First-principles data

r2SCAN+rVV10 gives BiPd$_{2}$Sb [P$\bar{6}$m2] a magnetization M of 0.0 μB/atom.

r2SCAN+rVV10 predicts that tetragonal spinel Cr$_{2}$CuO$_{4}$ has a G of 75 GPa and an E-modulus of 198 GPa.

r2SCAN gives interstitial Zn in MnGeN2 [Pna21] (remark: with the framework broken) a Zn binding energy (one added atom) of -5.03 eV.

r2SCAN predicts that LaPt4Zn6 [P-6m2] has a magnetization M of 0.0 μB/atom.

r2SCAN gives a dilute solid solution of hafnium in Nb$_{3}$Ta$_{2}$C$_{4}$ [C2/m] a solution energy of Hf of -1.51 eV, a Hf dissolution enthalpy under solute-saturated conditions of -0.02 eV and a change in supercell volume due to one Hf atom of 1.9 Å³.

r2SCAN gives TbRh3In2 [P-3m1] an elongation of the Wulff shape of 1, a flatness of the minimum-surface-energy crystal shape of 1.008, a relative area of the most exposed facet family in the Wulff construction of 49 %, an area-weighted mean surface energy from the Wulff construction of 1.31 J m-2, a formation energy of a 5 nm nanoparticle of -0.541 eV per atom and a sphericity of the equilibrium crystal shape of 0.92.

PBE0 gives Ho2Ti2O7 [Fd-3m] a formation energy from the elements of -3.5 eV per atom.

the study of doping limits (r2SCAN, against HSE06's band edges) gives chalcopyrite-type LiPN$_{2}$ an n-type dopability limit below the conduction-band minimum (CBM) of 0.30 eV, a p-type pinning energy relative to the VBM of 0.82 eV and a minimum of the electron and hole doping limits of 0.30 eV.

r2SCAN+rVV10 predicts that MgSb$_{2}$Te$_{4}$ [R$\bar{3}$m] has a crystal density of 5.92 g/cm^3, an energy relative to the most stable decomposition products of 14 meV per atom and an atomisation energy per atom of 2.86 eV per atom.

r2SCAN predicts that the (010) surface of Zn2GaO2N [Cmc21] has a VBM depth below vacuum of 5.8 eV.

r2SCAN predicts that the (111) surface of CrB-type YGe [Cmcm] has an E$_{vac}$ − E$_{F}$ of 3.7 eV.

HSE06 (on a learned potential's structures, which DFT didn't relax again where its forces were small, with any size correction from that potential's own relaxations, and in HSE06's lattice) predicts that MnCaSi$_{2}$O$_{6}$ [C2/c] (remark: here with no correction for the supercell's size) has a copper interstitial migration energy along the most favorable pathway (HSE06) of 0.549 eV.

r2SCAN gives AlIn$_{3}$O$_{6}$ (21$\bar{3}$4) [R$\bar{3}$] a γ$_{surf}$ of 1.4 J m-2.

r2SCAN gives the (110) surface of Ba2Sb2O7 [Imma] a γ$_{surf}$ of 0.9 J m-2.

r2SCAN gives Mg$_{5}$Pr [P6/mmm] a crystal density of 2.83 g/cm^3, an energy relative to the most stable decomposition products of 45 meV per atom and a density of states at the Fermi energy of 0.68 per eV per atom.

r2SCAN gives In$_{2}$Y (001) [I4$_{1}$/amd] a non-dissociative N$_{2}$ adsorption energy with the r2SCAN functional of -0.48 eV.